{"compound": "hexagonal SiC", "space_group": "P63mc, No. 186", "system": "substitutional Pb on the Si site at the (3,1) single Shockley stacking fault on the (0001) plane, 4H polytype, Zhdanov notation read towards the Si face, charge state 0", "method": "HSE06 on r²SCAN geometries (VASP)", "remark": "not checked against measurements", "stacking-fault segregation energy (site closest to the fault plane, bulk h-site reference, negative if favorable) [eV]": 0.050, "E_seg (lowest-energy site near the SF vs. bulk h site, negative = bound) [eV]": 0.001}